interstitial O atom in the vicinity of the a-HfO₂/a-InGaZn₄O₇ interface, 1.2 Å from interface 1 in a-HfO₂, bonded to 2 O for q = +2 and to 2 Hf + 1 Zn for q = -2
functional: HISS
remark: one site in one model; the defect moves or rebonds away from this site; its depth differs with its charge; the same calculation in HSE06 missed its lab check
(+2/0) charge transition level above the a-InGaZn₄O₇ VBM: 1.43 eV

amorphous HfO2 with 6.7 OH per nm², after replacing 1.7 OH per nm² by F, 1.20 nm² cell
functional: r²SCAN+rVV10
remark: one patch of a glass that a learned potential made
highest occupied energy level of the slab with respect to vacuum: -6.14 eV
conduction band edge position of the slab vs. vacuum: -1.85 eV

reactant complex of the gas-phase abstraction Ru(chd)(CO)3 + CH3 → Ru(cyclo[CH2CHCHCHCHCH])(CO)3 + CH4, doublet; chd: 1,3-cyclohexadiene
functional: PBE0-D3(BJ)//ωB97X-D3(BJ)
remark: not checked against measurements
enthalpy relative to the separated reactants at 298 K: -3.0 kJ mol⁻¹

B-substituted wurtzite GaN (4.17% cation-site substitution), (0001)-oriented film at +3% biaxial strain, single Ga₄₆B₂N₄₈ special quasirandom structure
functional: PBEsol
remark: not checked against measurements
k_t^2: 3.3 %

bare TiN(100), surface Ti atom (bonded to 5 N, and to O of the adsorbate; 0.3 Å above the adsorbate-free surface's top heavy atom; one of 3 alike) beside the adsorbed product of the step RuO4 → RuO3* + O*, coverage 0.86 per nm²
functional: PBEsol ΔSCF on r²SCAN+rVV10 geometries
remark: its lab check passed, but had no case like this; may be in another magnetic state; its calibration, in a metal, may not carry over; the product may have lower forms
titanium 2p3/2 electron binding energy below the Fermi level after calibration against a single experimental peak: 455.18 eV

a-InGaZnO (In:Ga:Zn = 5:1:6), O atom (bonded to 2 In and 2 Zn at 1.99 to 2.20 Å), no defects, quench #1
functional: r²SCAN with semicore states
remark: such values missed their lab check; a learned potential made the glass; the sign means little, as η is near 1
C_Q (e²qQ/h) of ¹⁷O: 2.31 MHz

ordered In₀.₁₂₅Al₀.₈₇₅N [#8], W_Al center, atomically ordered alloy, substitution at the 4b Wyckoff site, 4 neighbouring N atoms, average site–N distance 1.90 Å
functional: DD-RSH-CAM
remark: spin-orbit coupling matters here, and is left out; less sure for a partly filled d or f shell
(0/−) CTL above the VBM: 4.90 eV
(0/−) CTL below the CBM: 0.32 eV

yttrium–cadmium neutral-atom pair in isolation, lowest-lying state found, rV(r)/(Z_1Z_2) in atomic units
functional: scalar-relativistic r²SCAN
remark: not checked against measurements
screening function Φ(R = 1.3 Å): 0.00300
screening function Φ(R = 1.4 Å): 0.00221
screening function Φ(R = 1.5 Å): 0.00164
screening function Φ(R = 1.6 Å): 0.00122
screening function Φ(R = 1.8 Å): 0.000674
screening function Φ(R = 2 Å): 0.000363